Formula & Symmetry & System & Method & Remark & Energy of formation [eV] \\
\hline
Mo7V2 & P-3m1, #164 & neutral interstitial N atom, in the molybdenum-rich limit, using a cell of 36 atoms & optB88-vdW & doubtful: it includes the strain energy of another functional's geometry & -0.27 \\